First-principles data

r2SCAN+rVV10 run on bare InP(110), surface In atom (bonded to 2 P, and to F and Cl of the adsorbate; 0.7 Å below the adsorbate-free surface's top heavy atom) beside reacted ClF3 (split into Cl (on In and P), 2 × F (on In) and F (on P)), coverage 0.68 per nm² (remark: other products may be lower) finished: shortest In-P bond distance = 2.45 angstrom, maximum In–P bond length = 2.46 angstrom, In–F(ads) bond length = 2.09 angstrom, In–Cl(ads) bond length = 2.73 angstrom